Computed values

formula & space group & system & functional & VBM depth below vacuum [eV] \\
\hline
Be1 Ca1 O2 & No. 152 & (01-12) surface & DFT-r2SCAN & 5.37 \\